DFT results

Q: What does TASK on r2SCAN geometries give for In<sub>2</sub>O<sub>3</sub> (Ia-3) at a substitutional Ce doping level of 1.9×10²¹/cm³ (6.25% of In positions) (neutral dopant in a periodic supercell, site coordinated by 6 O, undoped r2SCAN lattice parameters, site symmetry 2, without SOC) (remark: the same calculation in HSE06 missed its lab check; another form is close in energy, and other methods may prefer it; dopant states pin the Fermi level, so the carrier count is an estimate)?
A: The shift of the absorption onset to higher energy on filling the rigid bands of the undoped host with as many electrons is 0.884 eV, the optical effective mass of the undoped host in the rigid-band approximation at the same electron concentration is 0.361 m0 and the unscreened plasma frequency ħω_p (rigid-band model of the undoped host, same electron density) is 1.53 eV.

Task: estimate the DFT-r2SCAN result for silicon-doped GaSb (F-43m) with a dopant concentration of 2.7×10²⁰ atoms/cm³ (1.56% of the antimony replaced) (periodically repeated neutral impurity, at the pure host's r2SCAN+rVV10 lattice constants, SOC not included) (remark: the same calculation in HSE06 missed its lab check).
Answer: Burstein–Moss shift of the undoped host at the same hole concentration in the rigid-band approximation 0.307 eV, Drude effective mass for an equal density of holes in the rigid bands of the undoped host 0.304 m0 and unscreened intraband plasma energy ħω_p of the dopant-free host with the Fermi level rigidly shifted to the same hole density 1.12 eV

Q: What does LAK on r2SCAN geometries give for phosphorus-doped CdTe (F-43m) with a dopant concentration of 2.3×10²⁰ atoms/cm³ (1.56% of the tellurium replaced) (periodically repeated neutral impurity, at the pure host's r2SCAN+rVV10 lattice constants, SOC not included) (remark: the same calculation in HSE06 missed its lab check)?
A: The upward shift of the absorption onset energy is 0.139 eV, the optical m* for p-type carriers is 0.627 m0 and the Drude plasma frequency is 0.704 eV.

Q: What does TASK on r2SCAN geometries give for In2O3 (Ia-3) with Se on 3.12% of the In sites (9.5×10²⁰ cm⁻³) (periodic array of neutral dopants, site beside 6 O, at the undoped r2SCAN lattice, site symmetry 1, no spin-orbit coupling) (remark: the same calculation in HSE06 missed its lab check; another form is close in energy, and other methods may prefer it)?
A: The shift of the absorption onset to higher energy on filling the rigid bands of the undoped host with as many electrons is 1.128 eV, the optical effective mass of the undoped host in the rigid-band approximation at the same electron concentration is 0.397 m0 and the unscreened plasma frequency ħω_p (rigid-band model of the undoped host, same electron density) is 1.82 eV.

Task: estimate the HSE06 on r2SCAN geometries result for cubic ZnS (F-43m) with Cl on 6.25% of the S sites (1.6×10²¹ cm⁻³) (periodic array of neutral dopants, at the undoped r2SCAN lattice, no spin-orbit coupling) (remark: this method missed its lab check).
Answer: shift of the absorption onset to higher energy on filling the rigid bands of the undoped host with as many electrons 1.367 eV, optical effective mass of the undoped host in the rigid-band approximation at the same electron concentration 0.489 m0 and unscreened plasma frequency ħω_p (rigid-band model of the undoped host, same electron density) 2.12 eV

Task: estimate the HSE06 on r2SCAN geometries result for MgZnO<sub>2</sub> (Pmc21) with 6.25% of the Mg sites occupied by Sb (1.3×10²¹ cm⁻³) (ordered alloy, neutral dopants (periodic supercell), pristine r2SCAN lattice, site symmetry C<sub>s</sub>, spin-orbit coupling excluded) (remark: this method missed its lab check; another form is close in energy, and other methods may prefer it).
Answer: shift of the absorption onset to higher energy on filling the rigid bands of the undoped host with as many electrons 1.117 eV, optical effective mass of the undoped host in the rigid-band approximation at the same electron concentration 0.488 m0 and unscreened plasma frequency ħω_p (rigid-band model of the undoped host, same electron density) 1.93 eV

Q: What does LAK on r2SCAN geometries give for iodine-doped cubic ZnS (space group F-43m), 1.56% S-site substitution, 4.0×10²⁰ cm⁻³ (without spin-orbit coupling, periodic arrangement of neutral dopant atoms, undoped bulk r2SCAN cell dimensions) (remark: the same calculation in HSE06 missed its lab check)?
A: The shift of the absorption onset to higher energy on filling the rigid bands of the undoped host with as many electrons is 0.742 eV, the optical effective mass of the undoped host in the rigid-band approximation at the same electron concentration is 0.375 m0 and the unscreened plasma frequency ħω_p (rigid-band model of the undoped host, same electron density) is 1.21 eV.

Task: estimate the HSE06 on r2SCAN geometries result for tin-doped InSb (F-43m) with a dopant concentration of 4.5×10²⁰ atoms/cm³ (3.12% of the indium replaced) (periodically repeated neutral impurity, at the pure host's r2SCAN+rVV10 lattice constants, SOC not included) (remark: this method missed its lab check; the sampled k-points may miss some valleys).
Answer: shift of the absorption edge to higher energy in the dopant-free host with the same number of extra electrons in jellium 1.028 eV, electron optical effective mass (undoped host, same electron concentration, jellium background) 0.176 m0 and unscreened ħω_p (undoped host, same electron count, jellium background) 1.88 eV

Q: What does LAK on r2SCAN geometries give for Zn-substituted GaSb (F-43m, Ga-site dopant fraction 6.25%, dopant concentration 1.1×10²¹ cm⁻³) (periodically repeated neutral impurity, at the pure host's r2SCAN+rVV10 lattice constants, SOC not included) (remark: the same calculation in HSE06 missed its lab check)?
A: The Burstein–Moss shift of the undoped host at the same hole concentration in the rigid-band approximation is 0.706 eV, the Drude effective mass for an equal density of holes in the rigid bands of the undoped host is 0.354 m0 and the unscreened intraband plasma energy ħω_p of the dopant-free host with the Fermi level rigidly shifted to the same hole density is 2.07 eV.

Task: estimate the DFT-r2SCAN result for InN (space group P63mc) with 1.39% C occupancy of the In sites (4.5×10²⁰ C atoms per cm³) (supercell with periodic neutral dopants, lattice constants from r2SCAN for the undoped host, m site, no spin-orbit) (remark: the same calculation in HSE06 missed its lab check).
Answer: shift of the absorption onset to higher energy on filling the rigid bands of the undoped host with as many electrons 1.357 eV, optical effective mass of the undoped host in the rigid-band approximation at the same electron concentration 0.334 m0 and unscreened plasma frequency ħω_p (rigid-band model of the undoped host, same electron density) 1.36 eV

Q: What does DFT-r2SCAN give for CdTe (F-43m) with P on 3.12% of the Te sites (4.5×10²⁰ cm⁻³) (periodic array of neutral dopants, at the undoped r2SCAN+rVV10 lattice, no spin-orbit coupling) (remark: the same calculation in HSE06 missed its lab check)?
A: The Burstein–Moss shift of the undoped host at the same hole concentration in the rigid-band approximation is 0.247 eV, the Drude effective mass for an equal density of holes in the rigid bands of the undoped host is 0.614 m0 and the unscreened intraband plasma energy ħω_p of the dopant-free host with the Fermi level rigidly shifted to the same hole density is 1.01 eV.

Q: What does LAK on r2SCAN geometries give for rutile GeO<sub>2</sub>:Cl (P42/mnm) with Cl_O on 3.12% of O sites, 2.2×10²¹ cm⁻³ (without spin-orbit coupling, periodic arrangement of neutral dopant atoms, undoped bulk r2SCAN cell dimensions) (remark: the same calculation in HSE06 missed its lab check)?
A: The shift of the absorption onset to higher energy on filling the rigid bands of the undoped host with as many electrons is 1.848 eV, the optical effective mass of the undoped host in the rigid-band approximation at the same electron concentration is 0.553 m0 and the unscreened plasma frequency ħω_p (rigid-band model of the undoped host, same electron density) is 2.36 eV.

Task: estimate the LAK on r2SCAN geometries result for GaAlAs2 (P-4m2) with Si on 3.12% of the Ga sites (3.4×10²⁰ cm⁻³) (ordered alloy, periodic array of neutral dopants, at the undoped r2SCAN lattice, no spin-orbit coupling) (remark: the same calculation in HSE06 missed its lab check).
Answer: shift of the absorption onset to higher energy on filling the rigid bands of the undoped host with as many electrons 0.184 eV, optical effective mass of the undoped host in the rigid-band approximation at the same electron concentration 0.311 m0 and unscreened plasma frequency ħω_p (rigid-band model of the undoped host, same electron density) 1.23 eV

Q: What does TASK on r2SCAN geometries give for sulfur-doped InSb (F-43m) with a dopant concentration of 4.5×10²⁰ atoms/cm³ (3.12% of the antimony replaced) (periodically repeated neutral impurity, at the pure host's r2SCAN+rVV10 lattice constants, SOC not included) (remark: the same calculation in HSE06 missed its lab check; the sampled k-points may miss some valleys)?
A: The shift of the absorption edge to higher energy in the dopant-free host with the same number of extra electrons in jellium is 1.076 eV, the electron optical effective mass (undoped host, same electron concentration, jellium background) is 0.191 m0 and the unscreened ħω_p (undoped host, same electron count, jellium background) is 1.80 eV.

Task: estimate the TASK on r2SCAN geometries result for tin-doped InSb (F-43m) with a dopant concentration of 9.0×10²⁰ atoms/cm³ (6.25% of the indium replaced) (periodically repeated neutral impurity, at the pure host's r2SCAN+rVV10 lattice constants, SOC not included) (remark: the same calculation in HSE06 missed its lab check; the sampled k-points may miss some valleys).
Answer: shift of the absorption edge to higher energy in the dopant-free host with the same number of extra electrons in jellium 1.194 eV, electron optical effective mass (undoped host, same electron concentration, jellium background) 0.213 m0 and unscreened ħω_p (undoped host, same electron count, jellium background) 2.41 eV

Task: estimate the HSE06 on r2SCAN geometries result for arsenic-doped CdTe (F-43m) with a dopant concentration of 4.5×10²⁰ atoms/cm³ (3.12% of the tellurium replaced) (periodically repeated neutral impurity, at the pure host's r2SCAN+rVV10 lattice constants, SOC not included) (remark: this method missed its lab check).
Answer: upward shift of the absorption onset energy 0.176 eV, optical m* for p-type carriers 0.598 m0 and Drude plasma frequency 1.02 eV